With PBEsol, we obtain for LiGeBiTe3 in P3m1 a calculated max. energy gap near EF of 0.810 eV and a calculated energy of the lowest unoccupied state relative to the highest occupied state of 0.810 eV.
With SCAN+rVV10, we obtain for Ga3Al5PAs7 in Pm a calculated max. energy gap near EF of 1.561 eV and a calculated energy of the lowest unoccupied state relative to the highest occupied state of 1.561 eV.
Calculations on Co_In in InSiTe3 in P-31m (1 in every 6 substituted) with r2SCAN0 yield a calculated max. energy gap near EF of 1.923 eV and a calculated energy of the lowest unoccupied state relative to the highest occupied state of 1.923 eV.
With HSE06, we obtain for Na2PbMnBr6 in R3 a calculated max. energy gap near EF of 3.871 eV, a calculated energy of the lowest unoccupied state relative to the highest occupied state of 3.871 eV and a maximum local spin moment of 4.673 Bohr magnetons.
With HSE06, we obtain for S_Te in chalcopyrite AgInTe2 (1 in every 16 substituted) a calculated max. energy gap near EF of 0.963 eV and a calculated energy of the lowest unoccupied state relative to the highest occupied state of 0.963 eV. Experimentally, undoped AgInTe2 (chalcopyrite, I-42d) has a band gap of 0.95 eV (thermal gap at 0 K).
Calculations on a neutral Se-on-Pt antisite in a sheet of HfSnPtSe6 (36-atom cell) with HSE06 yield a calculated max. energy gap near EF of 1.509 eV and a calculated energy of the lowest unoccupied state relative to the highest occupied state of 1.509 eV.
Calculations on ZnO in F-43m with HSE06 yield a calculated max. energy gap near EF of 2.378 eV and a calculated energy of the lowest unoccupied state relative to the highest occupied state of 2.378 eV. In experiments on it, the band gap is 3.27 eV (zinc blende).
Calculations on Co3Si7 in Im-3m with B3LYP+SOC (remark: doubtful: differences from other cells or methods may come from unequal k-meshes, smearings or other settings) yield a calculated max. energy gap near EF of 0.919 eV and a calculated energy of the lowest unoccupied state relative to the highest occupied state of 0.919 eV.
Calculations on Cd3Ga2GeO8 in Cm with RS-DDH yield a calculated max. energy gap near EF of 2.489 eV and a calculated energy of the lowest unoccupied state relative to the highest occupied state of 2.489 eV.
Calculations on Sr_Ca (next to 7 Se) in CaAsSe3 in P1 (16.7% Sr doping) with r2SCAN yield a calculated max. energy gap near EF of 1.453 eV and a calculated energy of the lowest unoccupied state relative to the highest occupied state of 1.453 eV.
Calculations on BaSrGeS4 in P2_1/m with HSE06 yield a calculated max. energy gap near EF of 3.568 eV and a calculated energy of the lowest unoccupied state relative to the highest occupied state of 3.568 eV.
With HSE06+D3(BJ), we obtain for Hf_Sn^{×} (site 1 of 3) in HfSn3S4Se4 in P3m1 (36-atom supercell) a calculated max. energy gap near EF of 1.169 eV and a calculated energy of the lowest unoccupied state relative to the highest occupied state of 1.169 eV.
With HSE06, we obtain for a neutral Al vacancy (site 2 of 2) in GaAl6P7 in R3 (28-atom cell) a calculated max. energy gap near EF of 1.137 eV, a calculated energy of the lowest unoccupied state relative to the highest occupied state of 0.903 eV, a total spin moment per cell of 3 Bohr magnetons and a maximum local spin moment of 0.296 Bohr magnetons.
Calculations on Sb_Cu^{×} in Cs5CuSb2 in R-3m (32-atom supercell) with PBEsol yield a calculated max. energy gap near EF of 0.802 eV and a calculated energy of the lowest unoccupied state relative to the highest occupied state of 0.802 eV.
With HSE06, we obtain for Ta_Ge in Gd2GeO5 in P2_1/c (1 in every 4 substituted) a calculated max. energy gap near EF of 5.208 eV and a calculated energy of the lowest unoccupied state relative to the highest occupied state of 0.000 eV.
With PBE0, we obtain for a neutral O vacancy (next to 2 Ge) in Sr2GeO4 in I4/mmm (35-atom cell) a calculated max. energy gap near EF of 3.662 eV and a calculated energy of the lowest unoccupied state relative to the highest occupied state of 3.662 eV.